DFT results

Compound; Case; Functional; Remark; Wall-normal expansion [pm]
180° domain wall parallel to (31-40) in ZnS (wurtzite, P6_3mc); IDB* inversion domain boundary, kinks every 3½ unit cells, wall step by motion of these kinks, biaxial strain of +4% normal to the c axis; r²SCAN+rVV10; this method missed its lab check; 9
180° domain wall parallel to (21-30) in AlN (wurtzite, P6_3mc); IDB* inversion domain boundary, kinks every 2½ unit cells, wall step by motion of these kinks, biaxial strain of +4% normal to the c axis; r²SCAN+rVV10; this method missed its lab check; 4
the 180° domain wall on (31-40) in wurtzite InN; an IDB* with a kink every 3½ cells, whose step moves those kinks, at +2% biaxial strain across the polar axis; r²SCAN+rVV10; "this method missed its lab check; one structure has almost no gap"; 7
the 180° domain wall on (31-40) in wurtzite MgTe; an IDB* with a kink every 3½ cells, whose step moves those kinks, at +3% biaxial strain across the polar axis; r²SCAN+rVV10; this method missed its lab check; 8
the 180° domain wall on (21-30) in wurtzite GaN; an IDB* with a kink every 2½ cells, whose step moves those kinks, at -1% biaxial strain across the polar axis; r²SCAN+rVV10; this method missed its lab check; 5
180° domain wall parallel to (10-10) in LiI (wurtzite, P6_3mc); zigzag IDB*, +3% biaxial strain in the c-plane; r²SCAN+rVV10; this method missed its lab check; 6
180° domain wall parallel to (31-40) in CuBr (wurtzite, P6_3mc); IDB* with kinks 3.5 u.c. apart, migration step = shift of the existing kinks; r²SCAN+rVV10; this method missed its lab check; -13